Computed values

- amorphous In-Ga-O with In:Ga = 1:5, O atom (bonded to 1 In and 2 Ga; 3.05 Å from the defect) at interstitial H (charge +1; as a hydroxyl; nearest metals Ga at 2.3 Å, Ga at 2.5 Å, In at 2.5 Å, Ga at 2.6 Å and Ga at 3.0 Å): LAK on r2SCAN geometries (remark: such values missed their lab check; a learned potential made the glass) ¹⁷O quadrupole coupling C_Q (eQV_zz/h) 3.73 MHz
- amorphous Ga-Zn-O with Ga:Zn = 1:5, O atom (bonded to 1 Ga and 3 Zn at 2.03 to 2.12 Å), defect-free, quenched sample 6: r²SCAN (remark: such values missed their lab check; a learned potential made the glass) ¹⁷O quadrupole coupling C_Q (eQV_zz/h) 3.11 MHz, η_Q 0.20
- amorphous In-Zn oxide (In:Zn = 1:2), O atom (bonded to 1 In and 3 Zn; 3.29 Å from the defect) at an O vacancy with one H 2.9 Å away (charge -1; as H on metal; the missing O was bonded to 4 Zn; the metals nearest to the vacant site are Zn at 1.5 Å, Zn at 1.6 Å, Zn at 1.8 Å, Zn at 2.3 Å and Zn at 3.2 Å): r²SCAN (remark: such values missed their lab check; a learned potential made the glass; it may ionize in a larger cell; metals trap two of the electrons, and in HSE06 such forms are almost never as stable as charge +1) ¹⁷O quadrupole coupling C_Q (eQV_zz/h) 3.23 MHz, η_Q 0.65
- amorphous In-Ga-Zn-O (In:Ga:Zn = 5:1:3), O atom (bonded to 2 In and 2 Zn at 1.97 to 2.19 Å), defect-free, quenched sample 5: r²SCAN (remark: such values missed their lab check; a learned potential made the glass) ¹⁷O quadrupole coupling C_Q (eQV_zz/h) 2.82 MHz, η_Q 0.25
- amorphous In-Ga-Zn-O (In:Ga:Zn = 1:4:1), O atom (bonded to 3 Ga; 2.73 Å from the defect) at an O vacancy (charge +2; the missing O was bonded to 1 In and 3 Ga; nearest metals Ga at 2.1 Å, Ga at 2.2 Å, Ga at 2.3 Å, In at 2.5 Å and Ga at 3.1 Å): LAK on r2SCAN geometries (remark: such values missed their lab check; a learned potential made the glass; includes a lasting rearrangement of the glass) ¹⁷O quadrupole coupling C_Q (eQV_zz/h) 6.29 MHz
- amorphous In-Zn-O with In:Zn = 5:1, O atom (bonded to 4 In; 1.80 Å from the defect) at an O vacancy holding one H (charge -1; as H on metal; the missing O was bonded to 3 In; nearest metals In at 1.8 Å, In at 2.1 Å, In at 2.4 Å, In at 3.4 Å and In at 3.6 Å): LAK on r2SCAN geometries (remark: such values missed their lab check; a learned potential made the glass; it may ionize in a larger cell; metals trap two of the electrons, and in HSE06 such forms are almost never as stable as charge +1; the sign means little, as η is near 1) ¹⁷O quadrupole coupling C_Q (eQV_zz/h) -3.20 MHz
- amorphous In-Ga-Zn oxide (In:Ga:Zn = 2:3:1), O atom (bonded to 3 In and 1 Zn; 2.87 Å from the defect) at interstitial H (charge -1; as a hydroxyl; nearest metals In at 2.6 Å, In at 2.7 Å, In at 2.7 Å, In at 2.8 Å and In at 2.9 Å): LAK on r2SCAN geometries (remark: such values missed their lab check; a learned potential made the glass; it may ionize in a larger cell; metals trap two of the electrons, and in HSE06 such forms are almost never as stable as charge +1; includes a lasting rearrangement of the glass) ¹⁷O quadrupole coupling C_Q (eQV_zz/h) 1.22 MHz
- amorphous Ga-Zn-O with Ga:Zn = 1:2, O atom (bonded to 4 Zn; 2.71 Å from the defect) at interstitial H (charge -1; as H on metal; nearest metals Zn at 1.6 Å, Zn at 1.7 Å, Zn at 2.3 Å, Zn at 2.5 Å and Ga at 2.9 Å): LAK on r2SCAN geometries (remark: such values missed their lab check; a learned potential made the glass; usually not the lowest form at this charge) ¹⁷O quadrupole coupling C_Q (eQV_zz/h) -2.59 MHz
- amorphous In-Zn-O with In:Zn = 1:3, O atom (bonded to 2 In and 2 Zn; 3.18 Å from the defect) at interstitial H (charge -1; as a hydroxyl; nearest metals Zn at 2.3 Å, Zn at 2.4 Å, Zn at 2.5 Å, Zn at 2.5 Å and Zn at 2.5 Å): LAK on r2SCAN geometries (remark: such values missed their lab check; a learned potential made the glass; it may ionize in a larger cell; metals trap two of the electrons, and in HSE06 such forms are almost never as stable as charge +1) ¹⁷O quadrupole coupling C_Q (eQV_zz/h) 1.86 MHz
- amorphous In-Zn oxide (In:Zn = 1:5), O atom (bonded to 2 In and 2 Zn; 3.12 Å from the defect) at two interstitial H from a split H2 (charge 0; as one H on metal and a hydroxyl; the metals nearest to either H are Zn at 1.7 Å, Zn at 1.7 Å, Zn at 2.3 Å, Zn at 2.4 Å and Zn at 2.6 Å): LAK on r2SCAN geometries (remark: such values missed their lab check; a learned potential made the glass) ¹⁷O quadrupole coupling C_Q (eQV_zz/h) 2.49 MHz
- amorphous In-Ga oxide (In:Ga = 1:1), O atom (bonded to 3 Ga; 3.76 Å from the defect) at an O vacancy holding one H (charge +1; as H on metal; the missing O was bonded to 1 In and 2 Ga; nearest metals Ga at 1.9 Å, In at 2.3 Å, Ga at 2.8 Å, In at 3.5 Å and In at 3.6 Å): HSE06 on r2SCAN geometries (remark: such values missed their lab check; a learned potential made the glass) ¹⁷O quadrupole coupling C_Q (eQV_zz/h) 5.15 MHz
- amorphous In2O3 (a-In2O3), O atom (bonded to 4 In; 3.45 Å from the defect) at interstitial H (charge +1; as a hydroxyl; nearest metals In at 2.6 Å, In at 2.6 Å, In at 2.6 Å, In at 2.7 Å and In at 2.8 Å): r²SCAN (remark: such values missed their lab check; a learned potential made the glass) ¹⁷O quadrupole coupling C_Q (eQV_zz/h) -2.73 MHz, η_Q 0.46
- amorphous Ga-Zn-O with Ga:Zn = 2:1, O atom (bonded to 2 Ga and 1 Zn; 3.90 Å from the defect) at interstitial H (charge -1; as a hydroxyl; nearest metals Ga at 2.4 Å, Zn at 2.6 Å, Zn at 2.7 Å, Zn at 3.1 Å and Ga at 3.2 Å): HSE06 on r2SCAN geometries (remark: such values missed their lab check; a learned potential made the glass; metals trap two of the electrons; the sign means little, as η is near 1) ¹⁷O quadrupole coupling C_Q (eQV_zz/h) 5.52 MHz
- amorphous In-Ga-O with In:Ga = 1:2, O atom (bonded to 1 In and 2 Ga; 3.89 Å from the defect) at interstitial H (charge -1; as a hydroxyl; nearest metals Ga at 2.5 Å, Ga at 2.6 Å, In at 2.8 Å, In at 3.0 Å and In at 3.1 Å): HSE06 on r2SCAN geometries (remark: such values missed their lab check; a learned potential made the glass; metals trap two of the electrons, and in HSE06 such forms are almost never as stable as charge +1; includes a lasting rearrangement of the glass) ¹⁷O quadrupole coupling C_Q (eQV_zz/h) 4.62 MHz
- a-InGaZnO4 cooled at a rate of 3 × 10¹² K/s, O atom (bonded to 3 In and 1 Zn; 3.77 Å from the defect) at an O vacancy with one H 4.4 Å away (charge +1; as H on metal; the missing O was bonded to 2 Ga and 1 Zn; the metals nearest to the vacant site are Ga at 1.8 Å, Ga at 2.0 Å, Zn at 2.7 Å, Zn at 2.9 Å and Zn at 3.2 Å): LAK on r2SCAN geometries (remark: such values missed their lab check; a learned potential made the glass; the sign means little, as η is near 1) ¹⁷O quadrupole coupling C_Q (eQV_zz/h) 2.10 MHz
- amorphous In-Ga-Zn-O (In:Ga:Zn = 1:3:2), O atom (bonded to 2 Ga and 1 Zn; 2.83 Å from the defect) at an O vacancy holding two H (charge +2; as one H on metal and a hydroxyl; the missing O was bonded to 1 Ga and 3 Zn; nearest metals Zn at 1.8 Å, Zn at 1.9 Å, Ga at 2.2 Å, Zn at 2.9 Å and Ga at 3.3 Å): LAK on r2SCAN geometries (remark: such values missed their lab check; a learned potential made the glass) ¹⁷O quadrupole coupling C_Q (eQV_zz/h) 5.24 MHz